Calculated properties

Mo self-diffusion along the Σ13 (431)[-111] symmetric tilt grain boundary in bcc Mo
functional: PBEsol
remark: the same calculation in r2SCAN missed its lab check
Mo vacancy formation energy: 1.73 eV
formation energy of the Mo self-interstitial atom (SIA): 2.17 eV